Relaxed structures from a DFT study of the aqueous cleavage of the Si-H bond of Si(SiH3)2(OH)-H (a cluster model of silicon) by water (helped by H3PO4); 3 further explicit waters

They can include metastable forms and fragments. Learned potentials proposed many of the starting structures.

The reactants' complex (19 H, 9 O, 1 P and 3 Si atoms, singlet), relaxed in B3LYP-D4 in a continuum of water:
32
pbc="F F F"
O -1.088 0.067 1.257
Si -0.788 1.669 1.64
Si -1.363 2.96 -0.238
Si 1.459 2.035 2.237
H -1.651 2.067 2.789
O 0.33 -1.919 2.242
O -0.154 -0.889 -3.385
P -0.002 -1.206 -1.861
O 1.17 -0.306 -1.33
O -1.331 -0.662 -1.211
O 0.225 -2.662 -1.648
O -0.46 -3.919 0.657
O -0.835 1.512 -4.099
O 2.456 -1.184 0.71
H -0.577 -0.658 1.724
H -2.709 2.597 -0.756
H -0.369 2.77 -1.326
H -1.37 4.396 0.149
H 1.918 1.053 3.255
H 1.572 3.402 2.813
H 2.349 1.95 1.052
H 1.765 -1.483 1.353
H -0.007 -2.724 1.755
H -0.423 0.058 -3.636
H 1.686 -0.67 -0.521
H -1.258 -0.405 -0.233
H -1.417 -4.07 0.645
H -0.254 -3.484 -0.21
H -1.783 1.66 -3.95
H -0.394 2.172 -3.539
H 2.955 -1.983 0.481
H 0.347 -2.143 3.185

The products' complex (19 H, 9 O, 1 P and 3 Si atoms, singlet), relaxed in B3LYP-D4 in a continuum of water:
32
pbc="F F F"
O -0.796 1.378 0.711
Si 0.866 1.349 0.775
Si 1.603 1.812 2.961
Si 1.564 2.877 -0.876
H 1.413 -3.727 -0.836
O -2.015 -0.34 2.356
O -0.595 -2.691 -3.222
P -0.616 -1.444 -2.242
O 0.791 -1.063 -1.954
O -1.478 -0.384 -2.994
O -1.451 -1.823 -0.971
O -0.229 -2.176 1.287
O -2.194 1.622 -1.596
O 1.446 -0.176 0.447
H -1.295 0.791 1.349
H 1.119 3.147 3.4
H 3.088 1.804 3.032
H 1.08 0.787 3.906
H 1.044 4.239 -0.578
H 1.066 2.464 -2.215
H 3.049 2.94 -0.92
H -1.443 -1.116 2.167
H 0.536 -1.566 1.157
H -1.466 -3.024 -3.499
H 1.278 -0.514 -0.478
H -1.758 0.445 -2.441
H -0.946 -2.043 -0.118
H 0.138 -3.044 1.516
H -1.924 2.463 -1.996
H -1.698 1.566 -0.738
H 1.693 -4.418 -0.685
H -1.87 -0.137 3.293

An intermediate (19 H, 9 O, 1 P and 3 Si atoms, singlet), relaxed in B3LYP-D4 in a continuum of water:
32
pbc="F F F"
O -0.602 1.202 -0.303
Si 1.026 1.876 0.169
Si 0.753 1.676 2.495
Si 0.627 4.019 -0.732
H 2.536 2.156 0.268
O -0.513 -2.233 2.589
O -1.789 -1.725 -2.397
P -0.908 -2.06 -1.144
O 0.551 -1.793 -1.373
O -1.427 -1.199 0.076
O -1.276 -3.533 -0.844
O -0.214 -4.545 1.217
O -1.366 0.785 -2.933
O 1.604 0.414 -0.794
H -1.315 1.778 0.017
H -0.656 1.772 2.971
H 1.544 2.725 3.199
H 1.271 0.355 2.962
H -0.795 4.469 -0.735
H 1.093 4.073 -2.149
H 1.423 5.03 0.022
H -0.831 -1.756 1.795
H -0.215 -3.757 1.823
H -1.654 -0.762 -2.709
H 1.124 -0.483 -1.03
H -1.113 -0.221 0.006
H -0.811 -3.972 -0.022
H 0.72 -4.771 1.08
H -1.033 1.05 -2.04
H -0.619 0.918 -3.536
H 2.566 0.278 -0.796
H 0.298 -1.768 2.849

An intermediate (19 H, 9 O, 1 P and 3 Si atoms, singlet), relaxed in B3LYP-D4 in a continuum of water:
32
pbc="F F F"
O -0.444 0.801 0.649
Si 1.287 1.182 0.447
Si 1.767 1.628 2.711
Si 0.9 3.031 -0.953
H 2.825 1.378 0.149
O 0.403 -2.494 0.919
O -1.157 -2.872 -3.549
P -1.152 -2.008 -2.224
O 0.098 -1.068 -2.322
O -2.427 -1.126 -2.322
O -1.112 -2.945 -1.063
O -1.01 -1.221 2.691
O -2.486 0.966 -0.956
O 1.501 -0.468 -0.205
H -0.668 0.134 1.325
H 0.619 1.815 3.65
H 2.605 2.862 2.803
H 2.598 0.531 3.297
H -0.48 3.599 -1.035
H 1.292 2.702 -2.358
H 1.802 4.144 -0.531
H -0.241 -2.741 0.153
H -1.915 -1.534 2.855
H -1.303 -2.376 -4.374
H 0.62 -0.85 -1.479
H -2.447 -0.233 -1.758
H -0.612 -1.099 3.568
H -0.159 -2.099 1.664
H -2.384 1.759 -1.506
H -1.676 0.939 -0.35
H 2.43 -0.637 -0.43
H 0.926 -1.702 0.532
